crystal  space group  system  theory  remark  result
Ge₂H₆O₂Se  #63  -  HSE03  doubtful  directionally averaged hole effective mass (harmonic mean) 1.400 m₀
NaAu₃HfTe₄  #215  -  r2SCANh  -  calculated minimum direct energy gap 1.623 eV
NaCaLuH₆  #174  +1.6% biaxial strain in the (11-20) plane, other dimensions held  r2SCAN  doubtful  directionally averaged hole effective mass (harmonic mean) 1.376 m₀
Nb₂NiBi  #11  -  HSE06  -  electronic DOS in a window of about ±0.2 eV centered on the Fermi energy 0.520 states/eV per atom